L10 PtPd, (110)-oriented surface, film 5.8 angstroms in thickness by MACE-MPA-0 (machine-learned potential) → surface energy σ 1.8 J m⁻²
GeSiO<sub>4</sub> (Cmmm), nitrogen replacing oxygen (next to 2 Ge and 1 Si), sublattice concentration 1/16 by PBE+D3(BJ) → calculated max. energy gap near E<sub>F</sub> 2.226 eV, calculated energy separation between the highest filled and lowest empty states 0.574 eV
Rh (metallic rhodium), neutral rhodium self-interstitial, pure-element reservoirs, 27-atom supercell by MACE-MPA-0 (machine-learned potential) → E<sub>form</sub> 7.6 eV
PtPdSi (I-4m2) by DFT (PBE) (remark: without LO-TO splitting) → ω<sub>max</sub>(Γ) 318 cm^-1
Li3AsO4 (Pmn21), Cl substituting for O (site 3 of 3), 1 in 16 by PBE+D3 (remark: doubtful: it includes the strain energy of another functional's geometry) → ΔE<sub>sub</sub> 2.9 eV
MoP (P63/mmc), C substituting for P, 6.25% C by DFT (PBEsol) → a-axis lattice constant 3.187 Å, lattice constant c 12.65 Å, average bond length at the dopant site (6 nearest neighbors) 2.288 Å, per-atom volume change ΔV/V<sub>0</sub> -1.613 %
CsKPdF6 (F-43m) by DFT (PBEsol) → mass density 3.985 g/cm³, average nearest-neighbor distance ⟨d<sub>NN</sub>⟩ 2.183 Å, a-axis lattice constant 8.681 Å, mean separation ⟨d⟩ between cesium and its 12 closest neighbors 3.079 Å, mean separation ⟨d⟩ between potassium and its 12 closest neighbors 3.079 Å
RhMo (P-6m2), (11-20)-oriented surface, film 5.5 angstroms in thickness by DFT (PBEsol) → average nearest-neighbor distance ⟨d<sub>NN</sub>⟩ 2.560 Å, slab thickness between the outermost nuclei 3.935 Å, shortest interatomic distance 2.519 Å